Calculated properties

1. 2H-WSe₂:C (P63/mmc, [C] = 6.7×10²⁰ cm⁻³, 2.08% of Se sites), bulk layered crystal, periodic array of neutral dopants, at the undoped r2SCAN+rVV10 lattice, no spin-orbit coupling: TASK on r²SCAN+rVV10 geometries (remark: not checked against measurements) doped-to-pristine valence band velocity ratio with band folding removed, at the level reached by one hole per dopant 0.70, surviving spectral weight of the unfolded band (VB, at the energy for 1 hole/dopant) 81 %, C contribution to the valence band at the one-hole-per-dopant level 1.3 %, undoped-host share of the valence band on the replaced atom at the Fermi level for one hole per dopant 0.5 %